DFT results

NiAs-type IrSn in P63/mmc, +1% biaxial strain in the (11-20) plane / r²SCAN / D(E) averaged from about 0.2 eV below to about 0.2 eV above EF 0.361 states/eV per atom / ⟨vF⟩ 8.422 10⁵ m/s / strain energy 2.500 meV per atom / mean in-plane stress σ∥ (positive = tensile) 2.018 GPa
rhombohedral Au1 Na3 Se2 in R-3c, same cell size and shape as Na3AuS2 / DD-r²SCANH / theoretical direct gap Eg,dir 4.362 eV
tetragonal Ag1 Ga1 Hg2 S4 in I-42m / PET-OMat-S (machine-learned potential) / formation energy from the elements -0.32 eV/atom
monoclinic Co3 Ge4 Ir1 in Pm / PET-OMat-S (machine-learned potential) (remark: doubtful: it relaxed to a cell whose proportions differ from the given one's by over 8%) / cell volume per atom 14.1 Å³ per atom